| crystal | case | theory | calculated bandgap energy [eV] |
|---|---|---|---|
| indium monoselenide | sheet, uniaxial strain of +0.8% parallel to the shortest primitive vector | PBE0@PBE | 2.8 |